[r²SCAN+U and HSE06] NiS3O9 (Cc): stiffness coefficient c44 = 17.0 GPa, stiffness coefficient c55 = 23.1 GPa, stiffness coefficient c66 = 7.0 GPa, stiffness coefficient c15 = -1.6 GPa, stiffness coefficient c25 = -3.2 GPa, stiffness coefficient c35 = 6.7 GPa
[r²SCAN and PBEsol+U] La6MnGe2S14 (P3): stiffness coefficient c11 = 106 GPa, stiffness coefficient c12 = 39.7 GPa, stiffness coefficient c13 = 47.2 GPa, stiffness coefficient c33 = 97.1 GPa, stiffness coefficient c44 = 37.6 GPa, stiffness coefficient c14 = 2.1 GPa
[r²SCAN+U and HSE06] BaCoO2 (P3121): stiffness coefficient c11 = 132 GPa, stiffness coefficient c12 = 75.5 GPa, stiffness coefficient c13 = 69.9 GPa, stiffness coefficient c33 = 125 GPa, stiffness coefficient c44 = 36.6 GPa, stiffness coefficient c14 = -1.2 GPa
[r²SCAN] Cu2HgSiTeS3 (Cm): stiffness coefficient c11 = 128 GPa, stiffness coefficient c12 = 34.4 GPa, stiffness coefficient c13 = 56.6 GPa, stiffness coefficient c22 = 103 GPa, stiffness coefficient c23 = 60.8 GPa, stiffness coefficient c33 = 88.9 GPa
[r²SCAN+rVV10 and r²SCAN] Bi(HSeO3)(SeO3) (Cc): stiffness coefficient c44 = 11.2 GPa, stiffness coefficient c55 = 30.8 GPa, stiffness coefficient c66 = 12.7 GPa, stiffness coefficient c15 = 12.5 GPa, stiffness coefficient c25 = -1.2 GPa, stiffness coefficient c35 = 10.6 GPa
[r²SCAN] Cs2LiAsO4 (Cmc21): stiffness coefficient c44 = 6.8 GPa, stiffness coefficient c55 = 9.6 GPa, stiffness coefficient c66 = 11.8 GPa
[r²SCAN+rVV10 and r²SCAN] indium sulfide (Cc): stiffness coefficient c11 = 51.3 GPa, stiffness coefficient c12 = 19.9 GPa, stiffness coefficient c13 = 16.6 GPa, stiffness coefficient c22 = 47.8 GPa, stiffness coefficient c23 = 10.5 GPa, stiffness coefficient c33 = 71.1 GPa
[r²SCAN and HSE06] MnCr2Se2S2 (F-43m): stiffness coefficient c11 = 113 GPa, stiffness coefficient c12 = 62.8 GPa, stiffness coefficient c44 = 39.9 GPa
[r²SCAN and HSE06] K4CuV5O15Cl (P4): stiffness coefficient c11 = 124 GPa, stiffness coefficient c12 = 58.8 GPa, stiffness coefficient c13 = 20.1 GPa, stiffness coefficient c33 = 33.4 GPa, stiffness coefficient c44 = 13.9 GPa, stiffness coefficient c66 = 37.2 GPa
[r²SCAN+U and HSE06] K2CoV2O7 (P-421m): stiffness coefficient c11 = 80.0 GPa, stiffness coefficient c12 = 39.8 GPa, stiffness coefficient c13 = 27.4 GPa, stiffness coefficient c33 = 47.0 GPa, stiffness coefficient c44 = 16.5 GPa, stiffness coefficient c66 = 25.7 GPa
[r²SCAN+U and HSE06] V5O12 (C2): stiffness coefficient c44 = 24.6 GPa, stiffness coefficient c55 = 24.6 GPa, stiffness coefficient c66 = 39.0 GPa, stiffness coefficient c15 = -4.6 GPa, stiffness coefficient c25 = 2.4 GPa, stiffness coefficient c35 = -2.4 GPa
[r²SCAN+rVV10 and r²SCAN] Ag4ZrSe4 (I-42m): stiffness coefficient c11 = 76.2 GPa, stiffness coefficient c12 = 39.6 GPa, stiffness coefficient c13 = 42.1 GPa, stiffness coefficient c33 = 55.6 GPa, stiffness coefficient c44 = 6.4 GPa, stiffness coefficient c66 = 23.6 GPa
[r²SCAN and HSE06] BaPtIrO6 (P312): stiffness coefficient c11 = 182 GPa, stiffness coefficient c12 = 106 GPa, stiffness coefficient c13 = 65.8 GPa, stiffness coefficient c33 = 111 GPa, stiffness coefficient c44 = 34.5 GPa, stiffness coefficient c15 = -12.4 GPa
[r²SCAN] BiMg2ScO6 (R3): stiffness coefficient c11 = 277 GPa, stiffness coefficient c12 = 111 GPa, stiffness coefficient c13 = 91.2 GPa, stiffness coefficient c33 = 243 GPa, stiffness coefficient c44 = 89.4 GPa, stiffness coefficient c14 = 2.7 GPa
[r²SCAN+rVV10 and r²SCAN] Hf(H2PO4)(PO4)·2H2O (P21): stiffness coefficient c46 = 2.8 GPa
[r²SCAN+rVV10 and r²SCAN] zinc indium telluride (P-42m): stiffness coefficient c11 = 49.2 GPa, stiffness coefficient c12 = 26.5 GPa, stiffness coefficient c13 = 27.7 GPa, stiffness coefficient c33 = 49.6 GPa, stiffness coefficient c44 = 25.9 GPa, stiffness coefficient c66 = 24.8 GPa